Computed values

an O vacancy near the interface of nitrided SiO2 on the polar faces of 4H-SiC, 0.9 Å into the amorphous SiO2 from interface 1, the Si face, (0001), of 4H-SiC against nitrided SiO2, at a site bonded to 2 Si / TASK (remark: one site in one model; shallow levels aren't counted) / stable charge across the gap of 4H-SiC: 0.00 e